DFT results

## diffusion of the pair of substitutional P and a vacancy on Al sites in bulk Al3Sc
GGA-PBEsol results
remark: the same calculation in r2SCAN missed its lab check
migration barrier: 1.14 eV

## interstitial O diffusion along the (113) twin boundary in C54-type TiSi2, with a the shortest axis and c the longest
r²SCAN results
remark: not checked against measurements
migration barrier (along [1-10]): 1.81 eV
migration barrier (in the plane, perpendicular to [1-10]): 1.81 eV
migration barrier in the easiest direction minus the bulk's: 1.35 eV
migration barrier in the easiest direction minus the bulk's, plus the segregation energy: -0.76 eV